First-principles data

bare InP (110) substrate, surface P atom (bonded to In, and to 3 O of the adsorbate; 1.9 Å below the adsorbate-free surface's top heavy atom) beside reacted O3 (split into 3 × O (on In and P)), coverage 0.68 per nm² by r2SCAN ΔSCF on r2SCAN+rVV10 geometries (remark: its lab check passed, but had no case like this; other products may be lower) -> P 2p3/2 binding energy (referenced to the vacuum level of the adsorbate-free surface, calibrated to one measured line) 136.80 eV, P 2p3/2 core-level shift with respect to the substrate line 3.47 eV, ΔBE_initial(P 2p3/2) vs. substrate peak 2.15 eV, final-state component of the P 2p3/2 CLS (referenced to the substrate line) 1.32 eV